formula  space group  system  functional  remark  result
AlAsSZn  R3m, #160  (11-20) face, top layer AlAsSZn, then AlAsSZn  DFT (r2SCAN)  -  surface energy γ 0.7 J/m^2
DyP$_5$  P2$_1$/m, #11  (010) face, top layer DyP, then P, from the bulk band edges  hybrid DFT (HSE06)  4f levels left out  E$_{vac}$ − E$_{VBM}$ 4.7 eV
Lu2O3  Ia-3  Ce on Lu's site, site 8a at 0 0 0  hybrid DFT (HSE06)  -  (0/+) donor level above the valence band 2.99 eV; (0/+) donor level below the conduction band 2.37 eV
SeTe$_2$Zn$_3$  Cc, #9  (010) face, top layer Zn, then 2 Te, from the bulk band edges  hybrid DFT (HSE06)  -  E$_{vac}$ − E$_{VBM}$ 5.8 eV